At the r²SCAN level, an O atom (bonded to 3 In and 1 Ga; 3.27 Å from the defect) at interstitial H (charge -1; as a hydroxyl; nearest metals Zn at 2.4 Å, In at 2.7 Å, Zn at 2.8 Å, In at 2.9 Å and In at 2.9 Å) in amorphous InGaZnO4 with a low mass density of 5.24 g cm⁻³ (remark: not checked against measurements; a learned potential made the glass; it may ionize in a larger cell; metals trap two of the electrons, and in HSE06 such forms are almost never as stable as charge +1; without the cell's charged background, about 0.2 eV higher per unit of positive charge; with the core hole its sign may differ) shows an O 1s XPS binding energy shift (initial-state approximation) referenced to the mean of all O sites in the defect-free film of 0.00 eV and an initial-state oxygen 1s core-electron binding energy minus that of the same atom without the defect of 0.03 eV.